With HSE06 on r2SCAN geometries, we obtain for MgZnO2 (Pmc21) with Al on 6.25% of the Zn sites (1.3×10²¹ cm⁻³) (ordered alloy, periodic array of neutral dopants, at the undoped r2SCAN lattice, no spin-orbit coupling) (remark: not checked against measurements) an rms electron–impurity matrix element times supercell volume at momentum transfer 0.74 Å⁻¹, 1.26 eV from the band edge of 15 eV Å³. With r²SCAN, we obtain for Zn$_{2}$SnO$_{4}$ (P$_{4122}$) with 12.5% of the Sn sites occupied by W (1.5×10²¹ cm⁻³) (non-SOC calculation, ordered array of neutral impurities, host at its undoped r2SCAN lattice constants) (remark: not checked against measurements; dopant states pin the Fermi level, so the carrier count is an estimate) an rms electron–impurity matrix element times supercell volume at momentum transfer 0.81 Å⁻¹, 1.69 eV from the band edge of 43 eV Å³. With TASK on r2SCAN geometries, we obtain for Zn2SnO4 (P4122) with W on 6.25% of the Sn sites (7.7×10²⁰ cm⁻³) (periodic array of neutral dopants, at the undoped r2SCAN lattice, no spin-orbit coupling) (remark: not checked against measurements; dopant states pin the Fermi level, so the carrier count is an estimate) an rms electron–impurity matrix element times supercell volume at momentum transfer 0.63 Å⁻¹, 1.11 eV from the band edge of 73 eV Å³. With r²SCAN, we obtain for bulk GaSb (F-43m) in which Te substitutes for 6.25% of the Sb (N_Te = 1.1×10²¹ cm⁻³) (periodic impurity array (q = 0), undoped r2SCAN+rVV10 latt. params., w/o SOC) (remark: not checked against measurements) an rms electron–impurity matrix element times supercell volume at momentum transfer 1.03 Å⁻¹, 0.17 eV from the band edge of 40 eV Å³. Calculations on V-doped β-Ga$_{2}$O$_{3}$ (C2/m, 8.33% of Ga sites substituted, 3.2×10²¹ cm⁻³) (periodic neutral impurity centers, 6 O in the first coordination shell, pristine r2SCAN lattice vectors, non-SOC calculation) with TASK on r2SCAN geometries (remark: not checked against measurements) yield an rms electron–impurity matrix element times supercell volume at momentum transfer 0.87 Å⁻¹, 1.74 eV from the band edge of 28 eV Å³. Calculations on GaSb (F-43m) with In on 3.12% of the Ga sites (5.5×10²⁰ cm⁻³) (periodic array of neutral dopants, at the undoped r2SCAN+rVV10 lattice, no spin-orbit coupling) with LAK on r2SCAN geometries (remark: not checked against measurements) yield an rms electron–impurity matrix element times supercell volume at momentum transfer 0.89 Å⁻¹, 0.14 eV from the band edge of 52 eV Å³. With LAK on r2SCAN+rVV10 geometries, we obtain for γ-InSe (R3m) with Br on 3.12% of the Se sites (5.3×10²⁰ cm⁻³) (bulk layered crystal, periodic array of neutral dopants, site beside 3 In (in its layer's upper half, along z), at the undoped r2SCAN+rVV10 lattice, site symmetry 3m, no spin-orbit coupling) (remark: not checked against measurements; another form is close in energy, and other methods may prefer it) an rms electron–impurity matrix element times supercell volume at momentum transfer 0.94 Å⁻¹, 0.76 eV from the band edge of 61 eV Å³. Calculations on iodine-doped SnO$_{2}$ (space group P42/mnm) with 3.12% of the oxygen substituted (1.7×10²¹ dopant atoms/cm³) (periodic neutral dopants, r2SCAN lattice of the undoped material, dopant site symmetry m, SOC not included) with TASK on r2SCAN geometries (remark: not checked against measurements; the host is distorted throughout the cell; another form is close in energy, and other methods may prefer it) yield an rms electron–impurity matrix element times supercell volume at momentum transfer 0.82 Å⁻¹, 1.90 eV from the band edge of 45 eV Å³. With LAK on r2SCAN geometries, we obtain for InGaZnO4 (R3m) with Zr on 4% of the In sites (4.9×10²⁰ cm⁻³) (crystal with Ga and Zn in separate layers, periodic array of neutral dopants, at the undoped r2SCAN lattice, no spin-orbit coupling) (remark: not checked against measurements) an rms electron–impurity matrix element times supercell volume at momentum transfer 0.50 Å⁻¹, 0.80 eV from the band edge of 27 eV Å³. With r²SCAN, we obtain for α-Ga2O3 (R-3c) with Ti on 1.56% of the Ga sites (6.5×10²⁰ cm⁻³) (periodic array of neutral dopants, at the undoped r2SCAN lattice, site symmetry 1, no spin-orbit coupling) (remark: not checked against measurements; another form is close in energy, and other methods may prefer it; dopant states pin the Fermi level, so the carrier count is an estimate) an rms electron–impurity matrix element times supercell volume at momentum transfer 0.59 Å⁻¹, 1.04 eV from the band edge of 42 eV Å³. With LAK on r2SCAN geometries, we obtain for bulk InP (F-43m) in which Ga substitutes for 6.25% of the In (N_Ga = 1.2×10²¹ cm⁻³) (periodic impurity array (q = 0), undoped r2SCAN+rVV10 latt. params., w/o SOC) (remark: not checked against measurements) an rms electron–impurity matrix element times supercell volume at momentum transfer 1.07 Å⁻¹, 0.81 eV from the band edge of 33 eV Å³. Calculations on MgZnO$_{2}$ (Pmc2₁) with Ce replacing 3.12% of the Zn atoms, a dopant density of 6.6×10²⁰ cm⁻³ (ordered alloy, periodically repeated neutral dopants, lattice constants fixed at the undoped r2SCAN values, no SOC) with r²SCAN (remark: not checked against measurements; its carriers are neither clearly free nor bound) yield an rms electron–impurity matrix element times supercell volume at momentum transfer 0.56 Å⁻¹, 0.78 eV from the band edge of 70 eV Å³.